formula  symmetry  system  functional  remark  defect formation energy [eV]
2H-VSe2  P63/mmc  neutral O interstitial, 24-atom cell, V-rich  rVV10  -  2.13
CaAlF6  Fm-3m  neutral Al vacancy, 32-atom cell, from the pure elements  SevenNet-0 (machine-learned potential)  doubtful: the cell isn't fully relaxed  18.17
Hf3Zr3AlBi2  P-62m, hexagonal  neutral antisite zirconium on the bismuth sublattice (ZrBi), 27-atom cell, from the pure elements  LAK  doubtful: it includes the strain energy of another functional's geometry  3.03
La$_{3}$Au$_{2}$Cu$_{4}$  C2/m  neutral $\mathrm{V_{Au}}$ center, supercell size: 27 atoms, reference: pure elements  r2SCAN meta-GGA  -  2.08